{"formula": "CaZnSn intermetallic", "sg": "P6_3/mmc", "case": "lattice parameters set to BaZnSn values", "xc": "DFT (r2SCAN)", "mean distance to the nearest neighbour [Å]": 3.033, "mean distance from the Ca site to its 12 nearest neighbours [Å]": 3.683}
{"formula": "Zr3TiBi2As2 (zirconium titanium bismuth arsenide)", "sg": "P3m1", "case": "lattice parameters set to Zr3TiBi2P2 values", "xc": "DFT (r2SCAN)", "mean distance to the nearest neighbour [Å]": 2.679, "mean distance from the As site to its 6 nearest neighbours [Å]": 2.610}
{"formula": "cubic GaN", "case": "under +3.6% shear between [110] and [001]", "xc": "DFT (r2SCAN)", "mean distance to the nearest neighbour [Å]": 1.939, "shortest distance from Ga to its first shell of neighbours [Å]": 1.939, "longest distance from Ga to its first shell of neighbours [Å]": 1.965}
{"formula": "InSb (indium antimonide)", "sg": "I4/m", "case": "lattice parameters set to InBi values", "xc": "DFT-PBEsol", "mean distance to the nearest neighbour [Å]": 3.082, "mean distance from the Sb site to its 8 nearest neighbours [Å]": 3.333}
{"formula": "GaAsSSe3", "sg": "P1", "case": "lattice parameters set to GaPSSe3 values", "xc": "DFT (r2SCAN)", "mean distance to the nearest neighbour [Å]": 2.275, "mean distance from the As site to its 4 nearest neighbours [Å]": 2.294}
{"formula": "TiHgSe2 (titanium mercury selenide)", "sg": "R3m", "case": "lattice parameters set to ZrHgSe2 values", "xc": "DFT-PBEsol", "mean distance to the nearest neighbour [Å]": 2.822, "mean distance from the Ti site to its 6 nearest neighbours [Å]": 2.585}
{"formula": "In2Al5Sb7 (indium aluminum antimonide)", "sg": "R3m", "case": "lattice parameters set to In2Ga5Sb7 values", "xc": "DFT-PBEsol", "mean distance to the nearest neighbour [Å]": 2.678, "mean distance from the Al site to its 4 nearest neighbours [Å]": 2.675}
{"formula": "Cd2MnI5Cl", "sg": "Cm", "case": "uniaxial ε_[100] = +3%, ε⊥ = 0", "xc": "r2SCAN+rVV10", "mean distance to the nearest neighbour [Å]": 2.800, "shortest distance from Cd to its first shell of neighbours [Å]": 2.770, "longest distance from Cd to its first shell of neighbours [Å]": 3.035}
{"formula": "CsAgSnCl6 (cesium silver tin chloride)", "sg": "P312", "case": "under +2.25% shear between [11-20] and [1-100]", "xc": "DFT (r2SCAN)", "mean distance to the nearest neighbour [Å]": 2.601, "shortest distance from Ag to its first shell of neighbours [Å]": 2.737, "longest distance from Ag to its first shell of neighbours [Å]": 2.771}
{"formula": "Ga2GeTe4", "sg": "C2/m", "case": "on the lattice of Sc2GeTe4", "xc": "DFT-PBEsol", "mean distance to the nearest neighbour [Å]": 2.872, "mean distance from the Ga site to its 6 nearest neighbours [Å]": 2.898}
{"formula": "Cu4ZrS4 (copper zirconium sulfide)", "sg": "I-42m", "case": "under biaxial strain of +1.6% in the (110) plane, other dimensions fixed", "xc": "DFT (r2SCAN)", "mean distance to the nearest neighbour [Å]": 2.355, "shortest distance from Zr to its first shell of neighbours [Å]": 2.412, "longest distance from Zr to its first shell of neighbours [Å]": 2.421}
{"formula": "Nb3Sn intermetallic", "sg": "Pm-3n", "case": "lattice parameters set to Mo3Sn values", "xc": "DFT (r2SCAN)", "mean distance to the nearest neighbour [Å]": 2.622, "mean distance from the Nb site to its 14 nearest neighbours [Å]": 2.959}
{"formula": "LaZnGa intermetallic", "sg": "Ima2", "case": "lattice parameters set to LaZnAl values", "xc": "DFT (r2SCAN)", "mean distance to the nearest neighbour [Å]": 2.797, "mean distance from the Ga site to its 4 nearest neighbours [Å]": 2.770}
{"formula": "KRb3Ag4Se4 (potassium rubidium silver selenide)", "sg": "I4mm", "case": "under +1.8% shear between [001] and [110]", "xc": "hybrid DFT (HSE06)", "mean distance to the nearest neighbour [Å]": 3.011, "shortest distance from K to its first shell of neighbours [Å]": 3.380, "longest distance from K to its first shell of neighbours [Å]": 3.453}
{"formula": "Ti3Au intermetallic", "sg": "P4/mmm", "case": "lattice parameters set to Ti3Cu values", "xc": "DFT (r2SCAN)", "mean distance to the nearest neighbour [Å]": 2.769, "mean distance from the Au site to its 12 nearest neighbours [Å]": 2.823}
{"formula": "PbGeSiN4", "sg": "Imma", "case": "lattice parameters set to SnGeSiN4 values", "xc": "DFT (r2SCAN)", "mean distance to the nearest neighbour [Å]": 1.862, "mean distance from the Pb site to its 6 nearest neighbours [Å]": 2.171}
{"formula": "SrBePH", "sg": "P3m1", "case": "lattice parameters set to CaBePH values", "xc": "DFT (r2SCAN)", "mean distance to the nearest neighbour [Å]": 1.832, "mean distance from the Sr site to its 3 nearest neighbours [Å]": 2.241}
{"formula": "SbTe2", "sg": "C2/m", "case": "on the lattice of AsTe2", "xc": "DFT (r2SCAN)", "mean distance to the nearest neighbour [Å]": 2.883, "mean distance from the Sb site to its 5 nearest neighbours [Å]": 2.980}
{"formula": "YAlO3 (yttrium aluminum oxide)", "sg": "Imma", "case": "uniaxial ε_[100] = -3%, ε⊥ = 0", "xc": "DFT (r2SCAN)", "mean distance to the nearest neighbour [Å]": 1.939, "shortest distance from Y to its first shell of neighbours [Å]": 2.226, "longest distance from Y to its first shell of neighbours [Å]": 2.329}
{"formula": "PbSc2RuO6", "sg": "R3", "case": "+2% biaxial strain in the (0001) plane, other dimensions held", "xc": "DFT (r2SCAN)", "mean distance to the nearest neighbour [Å]": 2.079, "shortest distance from Pb to its first shell of neighbours [Å]": 2.397, "longest distance from Pb to its first shell of neighbours [Å]": 2.397}
{"formula": "W3Si4 (tungsten silicide)", "sg": "I4/mmm", "case": "under +1.12% shear between [110] and [001]", "xc": "DFT (r2SCAN)", "mean distance to the nearest neighbour [Å]": 2.569, "shortest distance from Si to its first shell of neighbours [Å]": 2.553, "longest distance from Si to its first shell of neighbours [Å]": 3.182}
{"formula": "TiGa intermetallic", "sg": "P4/mmm", "case": "lattice parameters set to TiAl values", "xc": "DFT (r2SCAN)", "mean distance to the nearest neighbour [Å]": 2.804, "mean distance from the Ga site to its 12 nearest neighbours [Å]": 2.891}
{"formula": "La4GaPS2", "sg": "P2/m", "case": "lattice parameters set to Y4GaPS2 values", "xc": "DFT (r2SCAN)", "mean distance to the nearest neighbour [Å]": 2.816, "mean distance from the La site to its 6 nearest neighbours [Å]": 2.838}
{"formula": "PdNiF6 (palladium nickel fluoride)", "sg": "R-3", "case": "under +2.25% shear between [0001] and [11-20]", "xc": "hybrid DFT (HSE06)", "mean distance to the nearest neighbour [Å]": 1.915, "shortest distance from Pd to its first shell of neighbours [Å]": 1.903, "longest distance from Pd to its first shell of neighbours [Å]": 1.908}
{"formula": "CdZnGeO4", "sg": "Imma", "case": "lattice parameters set to CdZnSnO4 values", "xc": "DFT (r2SCAN)", "mean distance to the nearest neighbour [Å]": 2.006, "mean distance from the Ge site to its 6 nearest neighbours [Å]": 2.006}
{"formula": "IrAl intermetallic", "sg": "Pm", "case": "lattice parameters set to AgAl values", "xc": "DFT (r2SCAN)", "mean distance to the nearest neighbour [Å]": 2.572, "mean distance from the Ir site to its 12 nearest neighbours [Å]": 2.862}
{"formula": "TaZnAg intermetallic", "sg": "P4/nmm", "case": "lattice parameters set to TaAuAg values", "xc": "DFT-PBEsol", "mean distance to the nearest neighbour [Å]": 2.826, "mean distance from the Zn site to its 12 nearest neighbours [Å]": 2.847}
{"formula": "beta-cristobalite SiO2", "sg": "I-42d", "case": "under +4.5% shear between [110] and [001]", "xc": "hybrid DFT (HSE06)", "mean distance to the nearest neighbour [Å]": 1.610, "shortest distance from Si to its first shell of neighbours [Å]": 1.610, "longest distance from Si to its first shell of neighbours [Å]": 1.611}
{"formula": "MgYCu2Ga2 intermetallic", "sg": "P-3m1", "case": "lattice parameters set to MgYIr2Ga2 values", "xc": "DFT (r2SCAN)", "mean distance to the nearest neighbour [Å]": 2.648, "mean distance from the Cu site to its 7 nearest neighbours [Å]": 2.671}
{"formula": "LuTi2InC", "sg": "P4/mmm", "case": "on the lattice of ScTi2InC", "xc": "DFT (r2SCAN)", "mean distance to the nearest neighbour [Å]": 2.329, "mean distance from the Lu site to its 2 nearest neighbours [Å]": 2.235}
{"formula": "Ta2ZrWC2 (tantalum zirconium tungsten carbide)", "sg": "P3m1", "case": "lattice parameters set to Ta2NbWC2 values", "xc": "DFT (r2SCAN)", "mean distance to the nearest neighbour [Å]": 2.165, "mean distance from the Zr site to its 3 nearest neighbours [Å]": 2.258}
{"formula": "Sr2Ca2Sb2S", "sg": "I4/mmm", "case": "lattice parameters set to Sr2Ca2Bi2S values", "xc": "hybrid DFT (HSE06)", "mean distance to the nearest neighbour [Å]": 2.957, "mean distance from the Sb site to its 9 nearest neighbours [Å]": 3.596}